According to HSE06, a Si atom (bonded to 1 N at 1.85 Å and 3 Si at 2.33 to 2.45 Å; bonded to the added N; 2.4 Å into the Si from the interface) at a Si dangling bond (backed by three Si) with N in place of the Si (charge 0; 1.8 Å into the Si from the interface) in a stack of nitrided SiO2 on Si(001) (remark: one small model of the interface) has a ground-state IAO charge of Si of 0.35 e.